DFT results

r2SCAN+U+rVV10 predicts that FeTiSnO6 (space group P-421m) (remark: the magnetic order is undecided) has a largest local moment of 3.39 μ_B, a J_s of 0.00 T and an energy of the lowest non-ferromagnetic order relative to the ferromagnetic state of -55 meV per magnetic atom. r2SCAN+U predicts that Cu2Ni2O5 (space group P-3m1) has a largest local moment of 1.63 μ_B, a J_s of 0.00 T and an energy of the lowest non-ferromagnetic order relative to the ferromagnetic state of -121 meV per magnetic atom.